{"compound": "non-crystalline HfSiO4", "system": "reaction Hf-O + H2S → Hf-SH + H-O of one molecule with one Hf-O bond, at one 2.06 Å bond picked as typical, with the attacked Hf bonded to 6 O, and the leaving O to 3 Hf at angles of 111° and 115° to the bond", "method": "PBE0-D3(BJ) on r2SCAN+rVV10 geometries", "remark": "a learned potential made the glass", "computed band gap at Γ of the host cell before the molecule is added [eV]": 6.71, "computed band gap E_g of the simulation cell (Γ point, pre-reactive complex) [eV]": 5.96}
{"compound": "α-aluminum(III) oxide", "system": "substitutional As impurity at the O site, net spin 0 μB at charge +3 and 1 μB at charge +2, in a metastable form at charge +3", "method": "DFT-HSE06", "remark": "it has rearranged away from the named sites; one charge is never the lowest (negative U); such values missed their lab check", "relaxation energy in charge state +3, from the equilibrium geometry of charge state +2 [eV]": 1.94, "dimensionless Huang–Rhys coupling constant S for the defect relaxing in charge state +3 from its charge +2 geometry": 42, "effective phonon energy ħΩ in charge state +3, along the +3/+2 configuration coordinate [meV]": 41, "relaxation energy in charge state +2, from the equilibrium geometry of charge state +3 [eV]": 2.29, "dimensionless Huang–Rhys coupling constant S for the defect relaxing in charge state +2 from its charge +3 geometry": 60, "effective phonon energy ħΩ in charge state +2, along the +3/+2 configuration coordinate [meV]": 34}
{"compound": "gaseous TiH(iPr)3", "system": "name: hydridotriisopropyltitanium", "method": "ωB97X-D3(BJ)", "charge on the Ti atom from Hirshfeld population analysis (HPA) [e]": 0.44, "Hirshfeld (stockholder) charge of the terminal H directly attached to the central Ti [e]": -0.19, "least positive Hirshfeld charge on one isopropyl ligand [e]": -0.09, "most positive Hirshfeld charge on one isopropyl ligand [e]": -0.07}
{"compound": "cyclo[CH2CH2CH2CH2CH2] adsorbed on Al/Cu-terminated θ-CuAl2(101)", "method": "rev-vdW-DF2", "longest intra-adsorbate C-C bond length [Å]": 1.55}
{"compound": "clean molybdenum (110) surface", "system": "ordered monolayer of the carboxylic acid C7H5F9O2 (R-COOH → RCOO* + ½ H2, R = 1H,1H,2H,2H-perfluorohexyl), 3.58 molecules per nm², 1 per cell", "method": "r2SCAN+rVV10 on rev-vdW-DF2 geometries", "remark": "this kind of calculation missed its lab check; such changes were mostly too negative; a carboxylate has bent over, and binds through its carbon too", "work function change upon coating [eV]": 0.74}
{"compound": "platinum (Pt)", "space_group": "Fm-3m, no. 225", "system": "surface step with line direction [010] on the (100) plane, unreconstructed, one layer high", "method": "DFT-PBEsol", "remark": "the same calculation in r2SCAN+rVV10 missed its lab check", "E_step per unit length (extrapolated to L → ∞ from terrace widths L = 5.9–13.7 Å) [meV/Å]": 58.5}
{"compound": "a-InGaZnO (In:Ga:Zn = 2:1:1)", "system": "In atom (neighbours O at 2.08, 2.10, 2.18, 2.25, 2.30 and 2.55 Å; nearest metal Ga at 3.11 Å; 2.35 Å from the defect) at an O vacancy with one H 2.4 Å away (charge 0; as H on metal; the missing O was bonded to 1 In and 2 Ga; the metals nearest to the vacant site are In at 1.8 Å, In at 2.4 Å, Ga at 2.6 Å, Zn at 3.0 Å and Ga at 3.5 Å)", "method": "LAK on r2SCAN geometries", "remark": "a learned potential made the glass; this form is never the stable one in HSE06", "s contribution to the local spin moment in the PAW sphere [electrons]": -0.002, "p-orbital spin population in the atom's PAW sphere [electrons]": 0.000, "local d spin magnetization in the PAW sphere [electrons]": 0.006}
{"compound": "amorphous Ga-Zn-O with Ga:Zn = 1:2", "system": "O atom (bonded to 2 Ga and 2 Zn; to 2 Ga and 1 Zn without the defect; 3.23 Å from the defect) at an O vacancy holding one H (charge -1; as H on metal; the missing O was bonded to 1 Ga and 3 Zn; nearest metals Ga at 1.8 Å, Zn at 2.1 Å, Zn at 2.2 Å, Zn at 2.8 Å and Zn at 3.2 Å)", "method": "HSE06 on r2SCAN geometries", "remark": "such values missed their lab check; a learned potential made the glass; metals trap two of the electrons, and in HSE06 such forms are almost never as stable as charge +1; the sign means little, as η is near 1", "¹⁷O C_Q [MHz]": -2.62}
{"compound": "reaction CH2CH* → CH2* + CH* on Mo/Si-terminated tetragonal MoSi2(110)", "method": "harmonic transition-state theory on rev-vdW-DF2", "remark": "this method missed its lab check on barriers", "log₁₀ of the forward rate constant k_f (s⁻¹) at 200 °C": 4.1, "log₁₀ of the forward rate constant k_f (s⁻¹) at 300 °C": 5.7, "log₁₀ of the forward rate constant k_f (s⁻¹) at 400 °C": 6.7, "log10 of the backward rate constant in site⁻¹ s⁻¹ at 300 °C and unit coverages": -1.0}
{"compound": "monoclinic HfO2 (P21/c) containing Y dopants clustered on neighbouring sites at 12.5% of the cation sites, with vacancies on 3.12% of the O sites compensating their charge", "system": "stress-free, Hf28Y4O62 cell", "method": "HSE06 on r2SCAN+rVV10 geometries", "remark": "not checked against measurements", "computed VBM–CBM gap (counting any defect levels) [eV]": 5.28}
{"compound": "amorphous In-Ga oxide (In:Ga = 1:5)", "system": "Ga atom (bonded to 4 O; 2.31 Å from the defect) at an O vacancy holding two H (charge +2; as one H on metal and a hydroxyl; the missing O was bonded to 3 Ga; nearest metals Ga at 1.9 Å, Ga at 2.2 Å, Ga at 2.3 Å, In at 3.5 Å and Ga at 3.7 Å)", "method": "LAK on r2SCAN geometries", "remark": "such values missed their lab check; a learned potential made the glass", "C_Q (e²qQ/h) of ⁷¹Ga [MHz]": 28.1}
{"compound": "protonolysis reaction W(CH3O)3Cl2(g) + CH3OH(g) → W(CH3O)4Cl(g) + HCl(g)", "method": "collision-limit rate theory on PW6B95-D3(BJ)//ωB97X-D3(BJ)", "remark": "the same calculation in ωB97M-V missed its lab check on rates; no saddle was found, and the real rate may be far lower; a second search found a slower path, over a saddle; strong spin-orbit coupling is left out", "upper bound on log10 k_HPL at 100 °C (k in cm³/molecule/s)": -13.5, "upper bound on log10 k_HPL at 200 °C (k in cm³/molecule/s)": -12.9, "upper bound on log10 k_HPL at 300 °C (k in cm³/molecule/s)": -12.5, "upper bound on log10 k_HPL at 400 °C (k in cm³/molecule/s)": -12.1}
{"compound": "Ba,Ta-codoped polar orthorhombic HfO2 (Pca2₁) with 6.25% Ba and 12.5% Ta on the cation sites", "system": "stress-free, one quasi-random Hf26Ta4Ba2O64 cell, uniform polarization reversal through the tetragonal structure", "method": "HSE06 on r2SCAN+rVV10 geometries", "remark": "not checked against measurements; the tetragonal structure is no minimum here, so the path may pass by others", "polarization switching barrier [meV per formula unit]": 44.3}
{"compound": "amorphous In-Zn-O with In:Zn = 1:2", "system": "Zn atom (bonded to 4 O; 3.88 Å from the defect) (the higher in coupling of 2 such) at an O vacancy (charge 0; the missing O was bonded to 4 Zn; nearest metals Zn at 1.6 Å, Zn at 1.7 Å, Zn at 1.8 Å, Zn at 2.4 Å and Zn at 3.4 Å)", "method": "DFT-r2SCAN", "remark": "such values missed their lab check; a learned potential made the glass", "⁶⁷Zn NMR quadrupolar coupling parameter C_Q [MHz]": 17.7, "asymmetry parameter η of the electric field gradient tensor": 0.09}
{"compound": "gallium mononitride (GaN)", "system": "substitutional S impurity at the N site next to a missing Ga atom, net spin 1 μB at charge -1 and 0 μB at charge -2", "method": "r2SCAN + one-dimensional multiphonon theory with HSE06 coupling", "remark": "from an extrapolated curve; other routes probably dominate; such values missed their lab check badly, and real capture can be far faster", "direct MPE hole capture cross section at 300 K (initial charge -2) [cm²]": 1.7e-19}
{"compound": "hydroxylated α-cristobalite SiO2(101) (single silanols, 4.9 OH/nm²)", "system": "band of the antisymmetric C-H stretch of CH3 bonded to Al (2 modes per cell) at the reacting site after the step O-SiMe3* + AlMe2(OiPr) → O-AlMe(OiPr)* + SiMe4 (earlier: SiMe3(NMe2) binds at O-H and loses NMe2 as HNMe2), 1.6 nm² cell", "method": "DFT-PBEsol", "remark": "not checked against measurements; the product may have lower forms", "absolute IR intensity A per cell (E-field perpendicular to the surface) [km/mol]": 2.9}